Calculated properties

half-Heusler TiPtGe by DFT-r2SCAN -> mean atomic volume 17.6 Å³/atom